Relaxed structures from a DFT study of these cases:
- a Ga vacancy with added 2 H near the interface of Al2O3 on As-terminated In0.5Ga0.5As(001)
- a Ga vacancy near the interface of Al2O3 on As-terminated In0.5Ga0.5As(001)

They can include metastable forms and reference structures, such as a clean host or a free molecule. Learned potentials proposed many of the starting structures, and made any amorphous part.

A periodic cell (Al58As56Ga23H6In24O81, charge -1), relaxed in r2SCAN:
248
Lattice="11.849 0 0 0 11.7451 0 -0.5169 -0.4714 31.2563" pbc="T T T"
As 0.938 0.747 0.219
As 7.942 2.08 0.23
As 4.138 4.704 0.189
As 8.122 7.744 0.249
As 10.659 4.84 0.391
H 5.246 5.728 0.38
As 0.679 6.511 0.488
As 3.476 9.362 0.63
As 9.608 9.705 0.628
In 11.812 2.764 1.565
In 5.796 8.721 1.561
Ga 2.655 11.475 1.604
Ga 8.53 0.01 1.738
In 5.727 2.945 1.686
Ga 2.633 5.716 1.892
Ga 9.014 5.943 1.852
In 11.696 8.617 1.885
As 4.115 1.307 3.009
As 10.093 1.388 3.1
As 7.398 4.423 3.105
As 4.193 7.185 3.175
As 7.265 10.179 3.2
As 1.432 4.124 3.29
As 1.402 10.137 3.303
As 10.144 7.287 3.51
Ga 8.703 2.834 4.573
In 5.67 11.669 4.641
Ga 2.86 2.732 4.675
In 5.731 5.724 4.697
Ga 2.815 8.633 4.673
In 11.596 11.628 4.674
In 11.742 5.655 4.78
Ga 8.661 8.757 4.769
As 1.43 1.311 6.118
As 7.34 1.365 6.075
As 10.045 4.229 6.143
As 4.142 10.141 6.123
As 4.188 4.203 6.162
As 1.468 7.19 6.179
As 7.298 7.236 6.163
As 10.047 10.185 6.201
Ga 8.68 -0.086 7.613
In 11.689 2.792 7.614
Ga 2.82 5.699 7.615
Ga 8.705 5.756 7.59
In 11.669 8.664 7.636
Ga 2.766 11.575 7.59
In 5.786 2.772 7.653
In 5.721 8.702 7.66
As 4.168 1.255 9.058
As 10.07 1.339 9.073
As 1.408 4.292 9.077
As 7.371 4.295 9.078
As 4.116 7.205 9.079
As 10.049 7.197 9.09
As 1.414 10.157 9.078
As 7.341 10.186 9.094
Ga 2.773 2.742 10.441
Ga 8.754 2.836 10.541
In 5.768 5.792 10.522
In 5.76 -0.149 10.637
In 11.658 -0.134 10.559
In -0.127 5.838 10.611
Ga 2.673 8.612 10.575
Ga 8.701 8.707 10.57
As 4.332 4.045 11.855
As 1.417 1.378 11.989
As 7.404 1.387 12.031
As 10.123 4.252 12.028
As 7.306 7.244 12.042
As 4.176 10.028 11.99
As 1.576 7.072 12.1
As 10.112 10.134 12.055
H 3.402 4.918 12.657
Ga 2.803 -0.185 13.319
Ga 8.676 5.707 13.411
In -0.07 8.582 13.413
Ga 8.776 -0.07 13.485
In -0.164 2.783 13.572
In 5.853 2.788 13.622
In 5.636 8.543 13.67
As 4.131 1.231 14.826
H 2.189 4.926 14.81
As 3.801 6.974 14.811
As 10.014 7.149 14.843
As 1.444 10.219 14.831
As 7.401 10.209 14.857
As 10.14 1.319 15.135
As 7.317 4.446 15.078
As 1.211 3.98 15.494
Ga 2.936 8.79 16.224
Ga 8.791 8.755 16.299
In 5.662 -0.244 16.35
Ga 8.697 2.918 16.439
In 5.417 5.786 16.499
Ga 2.807 2.346 16.59
In 11.463 5.825 16.573
In -0.083 11.471 16.617
As 0.783 7.986 17.515
As 6.594 7.962 17.522
H 8.443 0.319 17.725
As 7.333 1.354 17.745
As 4.574 3.5 17.817
As 2.131 0.407 17.887
As 10.632 9.437 17.929
As 4.702 9.603 17.894
As 9.944 4.502 18.276
H 1.072 7.681 18.975
Al 2.991 3.977 19.445
O 9.603 -0.241 19.753
O 1.388 4.682 19.755
O 6.867 5.901 19.844
Al -0.183 3.757 19.862
Al 6.913 7.848 19.911
O -0.004 1.968 19.966
Al 8.619 5.71 19.982
Al 1.572 1.058 20.119
Al 7.472 1.748 20.165
O 6.941 9.611 20.213
O 4.508 0.396 20.323
O 8.767 7.483 20.415
Al 10.401 1.054 20.5
O 9.134 2.336 20.528
Al 8.32 10.675 20.522
O 3.804 5.185 20.57
Al 5.596 10.828 20.564
Al 4.513 2.028 20.694
O 2.718 2.527 20.687
O 6.135 2.824 20.699
O 7.111 0.177 20.921
Al 5.463 5.759 20.887
Al 2.113 5.863 21.042
O 5.442 7.524 21.094
O 1.128 -0.084 21.346
O 2.618 7.539 21.411
O 11.143 3.867 21.596
O 8.739 4.962 21.614
O 0.37 6.404 21.607
Al 9.84 8.255 21.661
O -0.312 8.908 21.856
O 9.125 9.881 21.888
Al 9.333 3.326 22.02
Al 4.133 8.336 22.002
O 4.714 10.054 21.991
O 10.49 0.747 22.286
O 6.237 5.143 22.418
Al 1.07 7.863 22.398
Al 0.643 10.411 22.395
O 4.428 2.684 22.472
Al 6.187 3.338 22.453
O 1.981 4.777 22.498
Al 0.181 4.995 22.629
O 7.801 2.561 22.659
Al 2.709 3.197 22.677
Al 7.925 5.911 22.919
O 9.29 7.172 22.994
O 1.924 9.405 23.048
Al 9.735 10.871 23.216
Al 11.417 1.854 23.329
O 1.24 2.439 23.291
Al 4.79 10.992 23.551
O 5.888 0.754 23.748
O 10.103 3.004 23.68
O 4.099 7.73 23.711
O 11.4 10.736 23.836
O 8.465 0.029 24.013
Al 7.468 1.488 24.018
O 3.528 0.529 24.098
O 1.234 7.297 24.095
O 7.092 7.071 24.228
O 6.115 3.159 24.311
O 11.439 5.178 24.315
O 6.127 10.01 24.35
Al 4.631 1.957 24.414
O 8.314 4.866 24.386
O 9.054 9.443 24.538
O 3.225 3.305 24.596
Al 8.812 7.723 24.627
Al 2.583 8.571 24.561
Al 5.394 7.194 24.772
O 3.764 9.982 24.837
Al 9.956 4.301 24.898
Al 7.706 10.448 24.947
O -0.02 1.412 25.008
Al 6.678 4.637 25.096
Al 1.539 2.409 25.184
O 5.116 5.49 25.258
Al 0.826 6.066 25.32
Al -0.127 -0.271 25.403
Al 3.02 -0.282 25.655
O 7.898 1.671 25.81
Al 3.605 4.618 25.789
O 2.491 5.912 25.935
O 1.359 10.75 25.936
O 9.573 6.967 25.962
Al 5.311 9.858 25.972
O 4.937 1.978 26.25
O 0.99 3.711 26.215
O 2.457 1.316 26.268
O 5.324 8.1 26.304
O 2.244 8.446 26.321
O 9.862 3.462 26.448
O 10.322 0.05 26.484
Al 9.525 1.673 26.601
O 7.099 10.263 26.584
O 6.82 4.1 26.745
Al 6.551 2.337 26.756
O 0.307 6.706 26.901
O 4.412 11.122 26.866
Al 10.6 7.548 27.236
O 11.151 9.249 27.26
Al 1.146 9.562 27.34
O 3.512 3.861 27.438
Al 3.502 2.041 27.522
Al 2.155 6.986 27.47
Al 1.111 3.667 27.958
Al 5.212 7.626 28.037
Al 10.625 10.822 27.986
O 3.842 6.533 28.245
Al 7.686 10.024 28.247
Al 9.697 3.713 28.302
Al 6.761 4.854 28.337
O 9.38 1.938 28.372
O 6.896 2.027 28.42
O 6.596 6.589 28.411
O 8.404 8.472 28.364
O 0.465 11.131 28.372
O 1.849 2.137 28.601
Al 4.749 11.224 28.632
O 11.361 4.111 28.667
O 1.691 5.298 28.69
O 1.776 8.447 28.659
O 9.046 11.119 28.709
O 8.469 4.919 28.753
O 10.348 6.763 28.83
O 4.706 9.165 28.771
O 4.452 1.345 28.891
Al 3.624 4.895 28.965
O 6.543 11.178 29.002
Al 8.446 6.867 29.089
Al 7.998 0.812 29.202
O 5.428 4.105 29.202
O 2.974 11.042 29.17
Al 1.553 0.466 29.341
Al -0.078 5.736 29.343
Al 3.064 9.28 29.58
Al 5.667 2.362 29.697
H 9.523 9.43 30.456

A periodic cell (Al58As56Ga23H6In24O81, charge -1), relaxed in r2SCAN:
248
Lattice="11.849 0 0 0 11.7451 0 -0.5169 -0.4714 31.2563" pbc="T T T"
As 0.946 0.746 0.221
As 7.947 2.076 0.229
As 4.144 4.705 0.192
As 8.131 7.743 0.251
As 10.668 4.839 0.392
H 5.253 5.729 0.377
As 0.687 6.512 0.486
As 3.485 9.364 0.631
As 9.618 9.703 0.628
In -0.026 2.764 1.566
In 5.805 8.722 1.559
Ga 2.666 11.479 1.605
Ga 8.541 0.01 1.739
In 5.738 2.945 1.687
Ga 2.64 5.721 1.894
Ga 9.023 5.941 1.853
In 11.707 8.616 1.886
As 4.127 1.31 3.013
As 10.103 1.388 3.102
As 7.408 4.42 3.109
As 4.204 7.187 3.176
As 7.275 10.179 3.2
As 1.44 4.128 3.292
As 1.414 10.139 3.301
As 10.155 7.284 3.51
Ga 8.715 2.832 4.58
In 5.683 11.669 4.645
Ga 2.877 2.745 4.676
In 5.734 5.718 4.698
Ga 2.831 8.642 4.673
In 11.608 11.626 4.672
In 11.742 5.648 4.786
Ga 8.672 8.754 4.766
As 1.444 1.319 6.105
As 7.35 1.365 6.079
As 4.157 10.145 6.133
As 4.196 4.208 6.178
As 10.049 4.226 6.16
As 1.476 7.193 6.168
As 7.307 7.232 6.155
As 10.057 10.184 6.201
Ga 8.693 -0.087 7.615
In 11.709 2.784 7.617
Ga 2.817 5.721 7.619
Ga 8.688 5.748 7.601
In 11.68 8.658 7.625
Ga 2.795 11.614 7.584
In 5.8 2.771 7.666
In 5.742 8.694 7.66
As 1.422 10.189 9.043
As 4.18 1.277 9.082
As 10.087 1.332 9.076
As 1.472 4.244 9.077
As 7.357 4.301 9.107
As 4.176 7.168 9.087
As 10.053 7.193 9.082
As 7.361 10.175 9.094
Ga 2.824 8.727 10.448
Ga 8.743 2.817 10.532
In 11.646 5.664 10.509
In -0.169 -0.124 10.574
In 5.785 -0.137 10.623
Ga 2.93 2.834 10.564
In 5.668 5.634 10.648
Ga 8.69 8.683 10.582
As 1.246 7.407 11.804
As 1.441 1.396 11.972
As 7.371 1.424 12.039
As 7.279 7.21 12.014
As 4.202 10.054 12.008
As 10.073 10.172 12.047
As 10.103 4.215 12.063
As 3.984 4.35 12.147
H 2.174 6.568 12.644
Ga 2.795 -0.159 13.321
Ga 8.643 5.709 13.41
Ga 8.737 -0.032 13.487
In 5.71 2.905 13.463
In -0.14 2.754 13.582
In -0.204 8.708 13.566
In 5.655 8.525 13.665
As 4.155 1.243 14.802
H 2.191 4.907 14.786
As 3.795 6.995 14.815
As 9.983 7.115 14.883
As 1.466 10.242 14.864
As 7.402 10.205 14.855
As 7.279 4.413 15.036
As 10.13 1.32 15.137
As 1.215 3.98 15.495
In 5.662 -0.237 16.334
Ga 2.943 8.79 16.254
Ga 8.771 8.755 16.321
Ga 8.668 2.918 16.413
In 5.421 5.776 16.47
Ga 2.824 2.339 16.567
In 11.477 5.813 16.599
In -0.09 11.488 16.639
As 0.78 7.99 17.527
As 6.577 7.957 17.523
H 8.441 0.325 17.721
As 7.327 1.355 17.74
As 4.571 3.509 17.805
As 2.134 0.416 17.889
As 10.628 9.442 17.936
As 4.708 9.622 17.905
As 9.937 4.492 18.278
H 1.063 7.685 18.988
Al 2.99 3.973 19.44
O 9.598 -0.244 19.753
O 1.386 4.677 19.754
O 6.867 5.896 19.844
Al -0.186 3.753 19.862
Al 6.912 7.84 19.911
O -0.006 1.964 19.967
Al 8.621 5.705 19.982
Al 1.572 1.058 20.121
Al 7.466 1.745 20.16
O 6.941 9.603 20.211
O 4.498 0.39 20.328
O 8.767 7.479 20.413
Al 10.397 1.051 20.499
O 9.129 2.332 20.527
Al 8.316 10.672 20.521
O 3.802 5.18 20.569
Al 5.588 10.818 20.551
Al 4.509 2.019 20.706
O 2.719 2.526 20.688
O 6.128 2.818 20.701
O 7.102 0.173 20.911
Al 5.462 5.752 20.885
Al 2.112 5.858 21.04
O 5.44 7.517 21.093
O 1.128 -0.087 21.345
O 2.616 7.535 21.409
O 11.141 3.862 21.596
O 8.738 4.958 21.615
O 0.368 6.4 21.605
Al 9.838 8.252 21.659
O -0.314 8.904 21.854
O 9.123 9.879 21.887
Al 9.33 3.322 22.02
Al 4.132 8.33 22
O 4.713 10.047 21.987
O 10.487 0.744 22.285
O 6.235 5.138 22.417
Al 1.068 7.859 22.396
Al 0.642 10.407 22.393
O 4.426 2.679 22.477
Al 6.186 3.334 22.454
O 1.978 4.776 22.498
Al 0.179 4.992 22.628
O 7.798 2.557 22.659
Al 2.707 3.196 22.68
Al 7.923 5.907 22.919
O 9.288 7.169 22.993
O 1.922 9.401 23.046
Al 9.733 10.869 23.214
Al 11.415 1.852 23.328
O 1.239 2.436 23.291
Al 4.789 10.988 23.547
O 5.887 0.75 23.747
O 10.1 3 23.68
O 4.097 7.726 23.71
O 11.399 10.732 23.834
O 8.463 0.025 24.012
Al 7.467 1.484 24.018
O 3.527 0.525 24.097
O 1.232 7.294 24.094
O 7.09 7.067 24.227
O 6.114 3.155 24.312
O 11.437 5.174 24.315
O 6.126 10.006 24.347
Al 4.629 1.953 24.414
O 8.312 4.863 24.385
O 9.053 9.439 24.536
O 3.223 3.302 24.597
Al 8.81 7.719 24.625
Al 2.582 8.568 24.56
Al 5.392 7.19 24.771
O 3.763 9.978 24.835
Al 9.954 4.297 24.898
Al 7.705 10.444 24.945
O -0.021 1.408 25.006
Al 6.676 4.634 25.096
Al 1.536 2.405 25.184
O 5.115 5.486 25.258
Al 0.824 6.064 25.319
Al -0.128 -0.275 25.402
Al 3.019 -0.287 25.653
O 7.896 1.668 25.809
Al 3.604 4.614 25.789
O 2.489 5.907 25.934
O 1.358 10.746 25.935
O 9.572 6.963 25.96
Al 5.309 9.854 25.97
O 4.936 1.974 26.249
O 0.987 3.706 26.216
O 2.456 1.312 26.267
O 5.323 8.096 26.303
O 2.242 8.442 26.32
O 9.861 3.458 26.448
O 10.321 0.046 26.483
Al 9.524 1.67 26.599
O 7.098 10.259 26.582
O 6.819 4.097 26.745
Al 6.55 2.334 26.755
O 0.306 6.703 26.9
O 4.411 11.118 26.864
Al 10.598 7.544 27.235
O 11.151 9.246 27.259
Al 1.145 9.558 27.339
O 3.511 3.857 27.438
Al 3.501 2.037 27.521
Al 2.153 6.982 27.469
Al 1.109 3.663 27.958
Al 5.211 7.622 28.036
Al 10.624 10.818 27.986
O 3.841 6.529 28.244
Al 7.684 10.021 28.245
Al 9.695 3.709 28.301
Al 6.76 4.85 28.338
O 9.379 1.934 28.371
O 6.895 2.023 28.42
O 6.594 6.586 28.413
O 8.403 8.469 28.362
O 0.463 11.128 28.372
O 1.849 2.134 28.6
Al 4.749 11.221 28.63
O 11.359 4.107 28.667
O 1.69 5.294 28.69
O 1.776 8.444 28.659
O 9.044 11.115 28.708
O 8.467 4.915 28.754
O 10.347 6.76 28.829
O 4.705 9.161 28.769
O 4.451 1.341 28.89
Al 3.623 4.891 28.965
O 6.542 11.174 29.001
Al 8.445 6.864 29.089
Al 7.997 0.808 29.2
O 5.426 4.1 29.202
O 2.973 11.038 29.167
Al 1.553 0.463 29.34
Al -0.08 5.732 29.343
Al 3.064 9.277 29.579
Al 5.666 2.358 29.696
H 9.535 9.426 30.456

A periodic cell (Al58As56Ga23H6In24O81, net moment 1 μB), relaxed in r2SCAN:
248
Lattice="11.849 0 0 0 11.7451 0 -0.5169 -0.4714 31.2563" pbc="T T T"
As 0.936 0.74 0.223
As 7.949 2.074 0.238
As 4.141 4.71 0.199
As 8.127 7.745 0.254
As 10.664 4.845 0.398
H 5.251 5.733 0.384
As 0.687 6.513 0.493
As 3.48 9.361 0.634
As 9.614 9.704 0.631
In 11.82 2.766 1.56
In 5.805 8.726 1.552
Ga 2.662 11.477 1.602
Ga 8.537 0.01 1.739
In 5.732 2.947 1.683
Ga 2.638 5.722 1.9
Ga 9.019 5.946 1.856
In 11.706 8.62 1.882
As 4.12 1.311 3.008
As 10.1 1.393 3.099
As 7.403 4.424 3.106
As 4.202 7.196 3.177
As 7.27 10.18 3.201
As 1.436 4.123 3.293
As 1.41 10.141 3.301
As 10.153 7.292 3.509
Ga 8.71 2.838 4.569
In 5.676 11.674 4.634
Ga 2.87 2.735 4.672
In 5.737 5.727 4.691
Ga 2.827 8.647 4.67
In 11.605 11.633 4.663
In 11.741 5.653 4.774
Ga 8.67 8.761 4.761
As 1.439 1.309 6.114
As 7.347 1.367 6.071
As 10.045 4.232 6.149
As 4.152 10.157 6.13
As 4.193 4.211 6.16
As 1.476 7.194 6.163
As 7.31 7.237 6.156
As 10.055 10.194 6.195
Ga 8.69 -0.078 7.605
In 5.795 2.78 7.642
In 11.698 2.789 7.598
Ga 2.819 5.713 7.604
Ga 8.702 5.758 7.594
In 5.738 8.707 7.64
In 11.685 8.67 7.607
Ga 2.785 11.601 7.601
As 4.172 1.304 9.076
As 10.082 1.341 9.069
As 1.433 4.271 9.057
As 7.364 4.298 9.086
As 4.162 7.186 9.059
As 10.07 7.209 9.076
As 1.423 10.157 9.07
As 7.354 10.187 9.083
Ga 8.752 2.836 10.524
Ga 2.863 2.853 10.523
Ga 2.744 8.613 10.511
Ga 8.71 8.701 10.548
In -0.169 -0.123 10.55
In 5.772 -0.122 10.596
In 5.68 5.676 10.58
In -0.138 5.767 10.555
As 1.433 1.402 11.963
As 7.378 1.42 12.016
As 10.117 4.246 12.029
As 1.504 7.135 12.01
As 7.31 7.205 11.976
As 4.175 10.061 11.956
As 10.103 10.155 12.033
As 4.034 4.338 12.077
Ga 2.8 -0.155 13.296
Ga 8.669 5.715 13.395
Ga 8.774 -0.019 13.485
In 5.727 2.891 13.488
In -0.118 8.602 13.455
In 5.777 8.672 13.531
In -0.152 2.777 13.551
H 3.13 6.682 13.97
As 4.147 1.241 14.788
H 2.192 4.851 14.761
As 1.414 10.256 14.802
As 10.002 7.134 14.852
As 7.433 10.253 14.872
As 7.307 4.401 15.023
As 4.069 7.239 15.02
As 10.138 1.345 15.13
As 1.203 3.97 15.488
In 5.66 -0.214 16.342
Ga 8.781 8.749 16.298
Ga 2.837 8.946 16.318
Ga 8.679 2.913 16.439
Ga 2.797 2.316 16.544
In 5.519 5.655 16.582
In 11.456 5.809 16.579
In -0.115 11.491 16.612
As 0.751 7.991 17.525
As 6.556 7.952 17.498
H 8.442 0.322 17.729
As 7.328 1.353 17.763
As 4.551 3.458 17.797
As 2.118 0.392 17.87
As 10.611 9.451 17.929
As 4.665 9.642 17.889
As 9.938 4.494 18.277
H 1.066 7.718 18.984
Al 2.991 3.962 19.45
O 9.607 -0.24 19.745
O 1.39 4.675 19.748
O 6.86 5.897 19.825
Al -0.181 3.753 19.866
Al 6.906 7.846 19.898
O -0.003 1.965 19.955
Al 8.612 5.708 19.985
Al 1.57 1.052 20.111
Al 7.466 1.747 20.194
O 6.937 9.619 20.172
O 4.519 0.376 20.317
O 8.758 7.485 20.404
Al 10.402 1.054 20.502
O 9.133 2.336 20.526
Al 8.328 10.671 20.512
O 2.729 2.505 20.646
O 3.806 5.179 20.555
Al 5.617 10.83 20.603
Al 4.498 1.994 20.74
O 6.109 2.808 20.707
O 7.123 0.169 20.944
Al 5.461 5.758 20.882
Al 2.115 5.856 21.039
O 5.442 7.526 21.081
O 1.129 -0.094 21.332
O 2.622 7.532 21.405
O 11.14 3.868 21.594
O 8.73 4.96 21.612
O 0.374 6.398 21.6
Al 9.838 8.248 21.659
O -0.313 8.901 21.849
O 9.121 9.873 21.879
Al 9.331 3.326 22.023
Al 4.133 8.33 22.006
O 4.728 10.046 22.003
O 10.491 0.746 22.283
O 6.23 5.141 22.408
Al 1.072 7.859 22.394
Al 0.644 10.406 22.391
O 4.409 2.677 22.484
Al 6.176 3.337 22.46
O 1.981 4.775 22.496
O 7.792 2.557 22.65
Al 0.179 4.995 22.631
Al 2.71 3.211 22.746
Al 7.918 5.907 22.925
O 9.288 7.165 22.989
O 1.928 9.4 23.04
Al 9.729 10.854 23.219
Al 11.409 1.848 23.339
O 1.234 2.437 23.308
Al 4.79 10.984 23.569
O 5.886 0.753 23.741
O 10.097 3.004 23.681
O 4.1 7.722 23.71
O 11.399 10.729 23.83
O 8.465 0.025 24.011
Al 7.468 1.483 24.016
O 3.529 0.522 24.11
O 1.232 7.295 24.09
O 7.09 7.072 24.221
O 6.109 3.155 24.31
O 11.439 5.174 24.317
Al 4.633 1.945 24.432
O 8.307 4.86 24.387
O 6.13 10.012 24.362
O 9.054 9.441 24.528
O 3.224 3.303 24.611
Al 8.811 7.719 24.623
Al 2.582 8.566 24.563
Al 5.394 7.188 24.776
O 3.764 9.972 24.843
Al 9.953 4.3 24.904
O -0.032 1.399 25.016
Al 7.711 10.448 24.957
Al 6.676 4.625 25.11
Al 1.522 2.393 25.208
O 5.118 5.484 25.264
Al 0.82 6.073 25.322
Al -0.135 -0.288 25.406
Al 3.018 -0.294 25.665
O 7.894 1.665 25.809
Al 3.606 4.617 25.805
O 2.483 5.902 25.936
O 1.356 10.74 25.935
O 9.574 6.961 25.956
Al 5.315 9.85 25.984
O 0.98 3.696 26.231
O 2.457 1.306 26.278
O 4.939 1.97 26.258
O 5.327 8.091 26.308
O 2.24 8.436 26.321
O 9.858 3.455 26.45
O 10.313 0.035 26.484
Al 9.524 1.664 26.602
O 7.106 10.254 26.593
Al 6.553 2.324 26.768
O 6.818 4.088 26.755
O 0.302 6.702 26.903
O 4.414 11.114 26.872
Al 10.592 7.542 27.24
O 11.148 9.243 27.26
Al 1.142 9.552 27.342
O 3.513 3.853 27.446
Al 3.5 2.033 27.534
Al 2.15 6.977 27.475
Al 1.106 3.658 27.972
Al 5.211 7.616 28.042
Al 10.623 10.814 27.991
O 3.84 6.523 28.244
Al 9.695 3.704 28.306
Al 6.76 4.844 28.348
Al 7.689 10.013 28.257
O 9.379 1.928 28.373
O 6.898 2.015 28.431
O 6.595 6.58 28.42
O 8.41 8.46 28.362
O 0.464 11.124 28.372
O 1.851 2.129 28.61
Al 4.75 11.215 28.64
O 11.356 4.101 28.679
O 1.688 5.291 28.695
O 1.774 8.439 28.661
O 9.047 11.109 28.72
O 8.467 4.909 28.761
O 10.346 6.754 28.833
O 4.705 9.156 28.773
O 4.453 1.335 28.898
Al 3.622 4.888 28.973
O 6.544 11.166 29.011
Al 8.446 6.857 29.094
Al 8 0.8 29.21
O 5.426 4.094 29.212
O 2.973 11.033 29.173
Al 1.552 0.456 29.345
Al -0.082 5.729 29.35
Al 3.062 9.271 29.581
Al 5.667 2.352 29.704
H 9.527 9.429 30.459

A periodic cell (Al58As56Ga23H6In24O81, charge +1), relaxed in r2SCAN:
248
Lattice="11.849 0 0 0 11.7451 0 -0.5169 -0.4714 31.2563" pbc="T T T"
As 0.934 0.73 0.231
As 7.953 2.074 0.239
As 4.143 4.722 0.202
As 8.134 7.744 0.257
As 10.659 4.854 0.401
H 5.248 5.75 0.389
As 0.684 6.514 0.479
As 9.617 9.708 0.629
As 3.489 9.382 0.653
In 5.829 8.742 1.533
In 11.82 2.77 1.552
Ga 2.662 11.497 1.628
Ga 8.537 0.017 1.728
In 5.734 2.959 1.659
Ga 2.629 5.727 1.889
Ga 9.023 5.954 1.867
In 11.715 8.627 1.864
As 4.125 1.332 3.006
As 10.095 1.407 3.093
As 7.396 4.433 3.097
As 4.192 7.218 3.151
As 7.27 10.194 3.201
As 1.431 4.13 3.288
As 1.403 10.148 3.305
As 10.16 7.313 3.507
In 5.673 -0.059 4.626
Ga 8.704 2.853 4.565
Ga 2.867 2.747 4.669
In 5.739 5.748 4.674
Ga 2.825 8.655 4.671
In 11.597 11.649 4.656
In 11.738 5.666 4.766
Ga 8.672 8.78 4.755
As 1.436 1.319 6.108
As 7.344 1.378 6.064
As 4.195 4.232 6.143
As 10.041 4.246 6.14
As 7.308 7.253 6.143
As 4.149 10.174 6.123
As 1.475 7.2 6.161
As 10.05 10.214 6.194
Ga 8.684 -0.062 7.612
In 5.792 2.795 7.634
In 11.69 2.798 7.589
Ga 2.821 5.721 7.606
Ga 8.7 5.773 7.59
In 5.741 8.725 7.631
In 11.685 8.685 7.598
Ga 2.781 11.614 7.602
As 1.427 4.278 9.046
As 4.166 7.203 9.046
As 4.174 1.321 9.068
As 10.08 1.356 9.067
As 7.368 4.302 9.073
As 10.066 7.23 9.065
As 1.418 10.168 9.068
As 7.35 10.199 9.079
Ga 8.752 2.849 10.537
Ga 2.848 2.863 10.525
In -0.145 5.777 10.55
Ga 2.747 8.622 10.514
In -0.17 -0.109 10.556
In 5.769 -0.109 10.6
In 5.691 5.7 10.572
Ga 8.707 8.714 10.555
As 4.176 10.069 11.95
As 1.429 1.413 11.964
As 7.376 1.429 12.01
As 4.057 4.341 12.049
As 10.119 4.259 12.027
As 1.499 7.141 11.997
As 7.314 7.216 11.976
As 10.102 10.166 12.028
Ga 2.803 -0.147 13.292
Ga 8.67 5.723 13.4
Ga 8.773 -0.007 13.505
In 5.733 2.9 13.517
In -0.124 8.607 13.472
In 5.777 8.684 13.534
In -0.154 2.79 13.559
H 3.14 6.683 13.948
As 4.146 1.246 14.783
H 2.191 4.866 14.752
As 1.419 10.258 14.79
As 10.002 7.139 14.856
As 7.432 10.258 14.873
As 7.314 4.411 15.028
As 4.069 7.245 15.002
As 10.139 1.355 15.133
As 1.206 3.984 15.483
Ga 8.776 8.754 16.306
Ga 2.84 8.951 16.312
In 5.659 -0.205 16.352
Ga 2.799 2.328 16.54
Ga 8.683 2.924 16.461
In -0.113 -0.251 16.612
In 5.511 5.665 16.581
In 11.458 5.814 16.588
As 0.754 8 17.52
As 6.554 7.955 17.496
H 8.438 0.327 17.733
As 7.325 1.358 17.772
As 4.554 3.473 17.779
As 2.125 0.392 17.854
As 10.613 9.458 17.928
As 4.661 9.641 17.879
As 9.942 4.491 18.276
H 1.075 7.736 18.978
Al 2.998 3.954 19.45
O 9.607 -0.246 19.74
O 1.394 4.667 19.746
O 6.858 5.895 19.821
O -0.001 1.956 19.945
Al -0.175 3.744 19.868
Al 6.904 7.843 19.9
Al 8.609 5.705 19.985
Al 1.572 1.043 20.1
Al 7.461 1.745 20.21
O 6.936 9.617 20.169
O 4.523 0.359 20.314
O 8.758 7.481 20.399
Al 10.403 1.047 20.5
O 9.133 2.332 20.522
Al 8.331 10.665 20.513
O 2.737 2.488 20.616
O 3.808 5.17 20.556
Al 5.625 10.824 20.624
O 6.091 2.797 20.711
Al 4.489 1.97 20.762
Al 5.46 5.754 20.882
O 7.128 0.163 20.954
Al 2.117 5.846 21.04
O 5.441 7.522 21.08
O 1.133 -0.106 21.319
O 2.622 7.522 21.407
O 11.142 3.859 21.593
O 8.729 4.955 21.609
O 0.374 6.39 21.599
Al 9.84 8.24 21.659
O -0.311 8.893 21.847
O 9.123 9.865 21.877
Al 9.33 3.32 22.02
Al 4.132 8.323 22.011
O 4.73 10.038 22.012
O 10.494 0.741 22.28
O 6.228 5.134 22.407
Al 1.072 7.851 22.396
Al 0.647 10.399 22.385
O 4.396 2.665 22.494
Al 6.169 3.333 22.463
O 1.979 4.768 22.5
O 7.787 2.549 22.641
Al 0.176 4.989 22.632
Al 2.71 3.215 22.783
Al 7.916 5.9 22.925
O 9.287 7.157 22.987
O 1.93 9.392 23.04
Al 9.731 10.844 23.219
Al 11.407 1.841 23.342
O 1.234 2.426 23.32
Al 4.79 10.975 23.577
O 5.886 0.746 23.739
O 10.093 2.997 23.679
O 4.1 7.714 23.715
O 11.403 10.724 23.826
O 8.468 0.017 24.008
Al 7.471 1.475 24.01
O 3.53 0.512 24.119
O 1.228 7.289 24.095
O 7.09 7.065 24.222
O 6.106 3.149 24.311
O 11.439 5.165 24.32
Al 4.635 1.934 24.438
O 8.305 4.852 24.386
O 6.131 10.006 24.369
O 9.056 9.435 24.529
O 3.223 3.297 24.624
Al 8.811 7.713 24.622
Al 2.58 8.559 24.566
Al 5.395 7.184 24.78
O 3.764 9.963 24.85
Al 9.951 4.294 24.902
O -0.045 1.393 25.023
Al 7.713 10.443 24.96
Al 6.675 4.619 25.111
Al 1.513 2.381 25.221
O 5.117 5.479 25.269
Al 0.817 6.067 25.327
Al -0.137 -0.299 25.405
Al 3.016 -0.305 25.672
O 7.899 1.658 25.803
Al 3.608 4.612 25.813
O 2.479 5.893 25.942
O 1.353 10.731 25.94
O 9.575 6.954 25.955
Al 5.317 9.844 25.989
O 0.976 3.682 26.244
O 2.454 1.295 26.286
O 4.941 1.956 26.262
O 5.331 8.085 26.315
O 2.237 8.427 26.326
O 9.858 3.449 26.448
O 10.311 0.02 26.486
Al 9.531 1.655 26.594
O 7.107 10.254 26.597
Al 6.557 2.315 26.762
O 6.817 4.079 26.756
O 0.301 6.688 26.918
O 4.41 11.101 26.883
Al 10.59 7.536 27.239
O 11.149 9.233 27.265
Al 1.141 9.542 27.346
Al 3.503 2.023 27.535
O 3.518 3.843 27.45
Al 2.154 6.97 27.476
Al 1.103 3.643 27.983
Al 5.215 7.607 28.046
Al 10.624 10.805 27.992
O 3.843 6.514 28.248
Al 9.694 3.696 28.296
Al 7.688 10.008 28.259
O 9.383 1.919 28.368
O 6.901 2.007 28.427
Al 6.76 4.831 28.35
O 6.596 6.568 28.428
O 8.403 8.454 28.368
O 0.464 11.113 28.382
O 1.853 2.119 28.621
Al 4.752 11.205 28.647
O 11.353 4.095 28.685
O 1.692 5.277 28.701
O 1.776 8.428 28.668
O 9.05 11.1 28.727
O 8.467 4.898 28.764
O 10.34 6.749 28.832
O 4.708 9.142 28.788
O 4.453 1.325 28.903
Al 3.622 4.879 28.971
O 6.546 11.161 29.019
Al 8.442 6.847 29.086
Al 8.007 0.795 29.202
O 5.427 4.083 29.219
O 2.976 11.022 29.19
Al 1.555 0.445 29.347
Al -0.078 5.731 29.326
Al 3.064 9.259 29.585
Al 5.671 2.34 29.695
H 9.514 9.434 30.454
